Q: What does r2SCAN's bands fitted to HSE06's (with spin-orbit coupling) give for BiSbTe4 (P3m1) (temperature: 600, bands: hse06, carriers: holes, doping: 19)?
A: The band gap of the bands used, in HSE06 with spin-orbit coupling is 0.16 eV.

Task: estimate the r2SCAN's bands fitted to HSE06's (with spin-orbit coupling) result for CdI2-type NiO2.
Answer: band gap of the bands used, in HSE06 with spin-orbit coupling 2.49 eV

Q: What does r2SCAN's bands fitted to HSE06's (with spin-orbit coupling) give for tetragonal Ag2ZnGeTe4 (#82) (temperature: 300, bands: hse06, carriers: electrons, doping: 19)?
A: The band gap of the bands used, in HSE06 with spin-orbit coupling is 0.86 eV.

Q: What does r2SCAN's bands fitted to HSE06's (with spin-orbit coupling) give for monoclinic Zn4BiSb7 (#4) (temperature: 600, bands: hse06, carriers: electrons, doping: 19)?
A: The band gap of the bands used, in HSE06 with spin-orbit coupling is 1.02 eV.